DFT results

TASK gives an O vacancy with added H and F near the interface of Al2O3 on GaN(0001) (0.8 Å into amorphous Al2O3 from interface 1 (Ga face, (0001), of GaN)) (remark: one site in one model; shallow levels aren't counted) an equilibrium trap charge state with the Fermi level at E_v of GaN of 2 e and a q(E_F = E_CBM), GaN of 0.00 e.
r2SCAN gives an N vacancy near the interface of Si3N4 on the polar faces of GaN (1.5 Å into the amorphous Si3N4 from interface 1, the Ga face, (0001), of GaN against Si3N4) (remark: one site in one model; shallow levels aren't counted; the defect moves or rebonds away from this site) an equilibrium trap charge state with the Fermi level at E_v of GaN of 1 e and a q(E_F = E_CBM), GaN of -1 e.
r2SCAN predicts that a Ga dangling bond (backed by three N) with added NH2 near the interface of Al2SiO5 on GaN(0001) (depth 0.8 Å in the GaN, Ga-polar (0001) face against Al2SiO5, interface 1) (remark: one site in one model; shallow levels aren't counted; a lower structure may be missing; the passivant also bonds to other atoms; its depth differs with its charge) has an equilibrium trap charge state with the Fermi level at E_v of GaN of 2 e and a q(E_F = E_CBM), GaN of 0.00 e.
TASK predicts that interstitial H near the interface of SiO2 on GaN(1-100) (1.9 Å into the amorphous SiO2 from interface 2, bonded to 1 O at charge +1, bonded to 1 Si at charge -1) (remark: one site in one model; shallow levels aren't counted; its depth differs with its charge) has an equilibrium trap charge state with the Fermi level at E_v of GaN of 1 e and a q(E_F = E_CBM), GaN of -1 e.
HISS predicts that missing O atom near the interface of a HfO2 film on GaN(0001) (a-HfO2/GaN(000-1) N-face, interface 2, 3.9 Å into the a-HfO2, site bonded to 4 Hf) (remark: one site in one model; shallow levels aren't counted; the defect moves or rebonds away from this site; a lower structure may be missing) has an equilibrium trap charge state with the Fermi level at E_v of GaN of 2 e and a q(E_F = E_CBM), GaN of 0.00 e.
TASK predicts that O on N's site with added H near the interface of pseudomorphic Al0.25Ga0.75N on GaN(0001) (depth 4.2 Å in the GaN, Ga-polar (0001) face against Al0.25Ga0.75N, interface 1) (remark: one site in one model; shallow levels aren't counted; the passivant doesn't stay bonded at the defect) has an equilibrium trap charge state with the Fermi level at E_v of GaN of 2 e and a q(E_F = E_CBM), GaN of 0.00 e.